Calculated properties

## amorphous gallium-zinc oxide (1:2 Ga:Zn), O atom (bonded to 4 Zn; 3.39 Å from the defect) at an O vacancy with one H 4.0 Å away (charge -1; as H on metal; the missing O was bonded to 1 Ga and 2 Zn; the metals nearest to the vacant site are Zn at 1.4 Å, Zn at 1.7 Å, Ga at 2.1 Å, Ga at 3.1 Å and Zn at 3.2 Å)
DFT-r2SCAN results
remark: such values missed their lab check; a learned potential made the glass; metals trap two of the electrons, and in HSE06 such forms are almost never as stable as charge +1
¹⁷O quadrupole coupling C_Q (eQV_zz/h): 2.63 MHz
quadrupole asymmetry parameter η: 0.78

## amorphous oxide with a metal composition of In:Ga:Zn = 3:1:1, O atom (bonded to 4 In; 3.94 Å from the defect) at interstitial H (charge -1; as H on metal; nearest metals Zn at 1.6 Å, In at 1.9 Å, In at 2.3 Å, Zn at 3.0 Å and Zn at 3.5 Å)
DFT-r2SCAN results
remark: such values missed their lab check; a learned potential made the glass; usually not the lowest form at this charge
¹⁷O quadrupole coupling C_Q (eQV_zz/h): -1.46 MHz
quadrupole asymmetry parameter η: 0.20